Calculated properties

formula	space group	functional	maximum thickness-shear electromechanical coupling coefficient k² [%]	highest transverse thin-film piezoelectric coefficient e31,f [C/m2]	energy-harvesting figure of merit FOM_max [GPa]
ordered MoSe₀.₅S₁.₅	P-6m2	r²SCAN+rVV10 and r²SCAN	0.0	0.00	0
Mg1 Te3 Zn2	Cc	r²SCAN+rVV10 and r²SCAN	0.0	0.03	0
CaLaMnCrO6	Pc	r²SCAN+U and HSE06	0.3	0.37	0.72
Cu2 S1 Se2 Si1	Cmc2₁	DFT-r2SCAN	0.4	0.20	0.4
ordered In₀.₅Al₀.₅As	R3m	r²SCAN+rVV10 and r²SCAN	0.1	0.06	0
Ni2 O6 Pd1 Ti1	R3	r²SCAN+U and HSE06	6.5	1.27	7.5
Bi2 Pd4 Sb2 Zr3	I-42m	DFT-r2SCAN	0.0	0.04	0.01
Al1 Mg1 O4 Sc1	R3m	DFT-r2SCAN	3.5	0.62	3.8
Ca1 Hf1 S6 Sc2	R3	DFT-r2SCAN	0.6	0.32	0.6
HgZn3S4	Pmn21	DFT-r2SCAN	1.6	0.33	1.1
alpha-Pb3V2O8	C2	DFT-r2SCAN	14.7	0.95	3.0
BiGeSbO6	P312	DFT-r2SCAN	0.5	0.42	0.91